{"compound": "As2 Mn1 O8 Zr1", "space_group": "I-4m2, no. 119", "method": "r2SCAN+U", "rms atomic displacement of manganese per Cartesian direction at 0 K [Å]": 0.043, "rms atomic displacement of zirconium per Cartesian direction at 0 K [Å]": 0.032, "rms atomic displacement of arsenic per Cartesian direction at 0 K [Å]": 0.033, "rms atomic displacement of oxygen per Cartesian direction at 0 K [Å]": 0.059}
{"compound": "Ag1 Au1 Ga2 Te4", "space_group": "I-4, no. 82", "method": "r2SCAN+rVV10", "rms atomic displacement of silver per Cartesian direction at 0 K [Å]": 0.053, "rms atomic displacement of gold per Cartesian direction at 0 K [Å]": 0.050, "rms atomic displacement of gallium per Cartesian direction at 0 K [Å]": 0.047, "rms atomic displacement of tellurium per Cartesian direction at 0 K [Å]": 0.041}
{"compound": "SrBr2·H2O", "space_group": "Pnma, no. 62", "method": "r²SCAN", "rms atomic displacement of strontium per Cartesian direction at 0 K [Å]": 0.051, "rms atomic displacement of oxygen per Cartesian direction at 0 K [Å]": 0.073, "rms atomic displacement of hydrogen per Cartesian direction at 0 K [Å]": 0.174, "rms atomic displacement of bromine per Cartesian direction at 0 K [Å]": 0.052}
{"compound": "Ag1 Ba1 Gd1 S3", "space_group": "Cmcm, no. 63", "method": "r2SCAN+rVV10", "rms atomic displacement of silver per Cartesian direction at 0 K [Å]": 0.045, "rms atomic displacement of barium per Cartesian direction at 0 K [Å]": 0.042, "rms atomic displacement of gadolinium per Cartesian direction at 0 K [Å]": 0.035, "rms atomic displacement of sulfur per Cartesian direction at 0 K [Å]": 0.052}
{"compound": "lithium oxybromide antiperovskite", "method": "r²SCAN", "rms atomic displacement of lithium per Cartesian direction at 0 K [Å]": 0.091, "rms atomic displacement of oxygen per Cartesian direction at 0 K [Å]": 0.059, "rms atomic displacement of bromine per Cartesian direction at 0 K [Å]": 0.046}
{"compound": "Ti4GeSi7", "space_group": "I212121", "method": "r²SCAN", "rms atomic displacement of titanium per Cartesian direction at 0 K [Å]": 0.038, "rms atomic displacement of germanium per Cartesian direction at 0 K [Å]": 0.038, "rms atomic displacement of silicon per Cartesian direction at 0 K [Å]": 0.049}
{"compound": "Ge1 Ni1 O6 Sb1", "space_group": "P-31c, no. 163", "method": "r2SCAN+U", "rms atomic displacement of nickel per Cartesian direction at 0 K [Å]": 0.041, "rms atomic displacement of germanium per Cartesian direction at 0 K [Å]": 0.035, "rms atomic displacement of antimony per Cartesian direction at 0 K [Å]": 0.030, "rms atomic displacement of oxygen per Cartesian direction at 0 K [Å]": 0.053}
{"compound": "Ca3 P1 Sb1", "space_group": "Pmmn, no. 59", "method": "r2SCAN+rVV10", "rms atomic displacement of calcium per Cartesian direction at 0 K [Å]": 0.057, "rms atomic displacement of antimony per Cartesian direction at 0 K [Å]": 0.042, "rms atomic displacement of phosphorus per Cartesian direction at 0 K [Å]": 0.053}
{"compound": "MnCr2Se3S", "space_group": "Cm", "method": "r²SCAN", "rms atomic displacement of manganese per Cartesian direction at 0 K [Å]": 0.050, "rms atomic displacement of chromium per Cartesian direction at 0 K [Å]": 0.042, "rms atomic displacement of selenium per Cartesian direction at 0 K [Å]": 0.040, "rms atomic displacement of sulfur per Cartesian direction at 0 K [Å]": 0.049}
{"compound": "Sr2VN3", "space_group": "C2/c", "method": "r²SCAN", "rms atomic displacement of strontium per Cartesian direction at 0 K [Å]": 0.041, "rms atomic displacement of vanadium per Cartesian direction at 0 K [Å]": 0.036, "rms atomic displacement of nitrogen per Cartesian direction at 0 K [Å]": 0.062}
{"compound": "Sr4PdO6", "space_group": "R-3c", "method": "r²SCAN", "rms atomic displacement of strontium per Cartesian direction at 0 K [Å]": 0.039, "rms atomic displacement of palladium per Cartesian direction at 0 K [Å]": 0.030, "rms atomic displacement of oxygen per Cartesian direction at 0 K [Å]": 0.058}
{"compound": "O4 Y2 Zn1", "space_group": "C2/m, no. 12", "method": "r²SCAN", "rms atomic displacement of yttrium per Cartesian direction at 0 K [Å]": 0.035, "rms atomic displacement of zinc per Cartesian direction at 0 K [Å]": 0.050, "rms atomic displacement of oxygen per Cartesian direction at 0 K [Å]": 0.056}
{"compound": "GaSe", "space_group": "C2/m", "method": "r2SCAN+rVV10", "rms atomic displacement of gallium per Cartesian direction at 0 K [Å]": 0.045, "rms atomic displacement of selenium per Cartesian direction at 0 K [Å]": 0.044}
{"compound": "Bi1 Fe1 In2 O6", "space_group": "R3, no. 146", "method": "r2SCAN+U", "rms atomic displacement of bismuth per Cartesian direction at 0 K [Å]": 0.031, "rms atomic displacement of iron per Cartesian direction at 0 K [Å]": 0.040, "rms atomic displacement of indium per Cartesian direction at 0 K [Å]": 0.033, "rms atomic displacement of oxygen per Cartesian direction at 0 K [Å]": 0.058}
{"compound": "infinite-layer SrCuO2", "method": "r²SCAN", "rms atomic displacement of strontium per Cartesian direction at 0 K [Å]": 0.037, "rms atomic displacement of copper per Cartesian direction at 0 K [Å]": 0.039, "rms atomic displacement of oxygen per Cartesian direction at 0 K [Å]": 0.059}
{"compound": "Ga1 In3 N4", "space_group": "Cm, no. 8", "method": "r²SCAN", "rms atomic displacement of indium per Cartesian direction at 0 K [Å]": 0.034, "rms atomic displacement of gallium per Cartesian direction at 0 K [Å]": 0.037, "rms atomic displacement of nitrogen per Cartesian direction at 0 K [Å]": 0.052}